Zr4BTe4 (space group C2/m) | DFT (r2SCAN) | total DOS at the Fermi energy calculated with SOC: 0.28 per eV per atom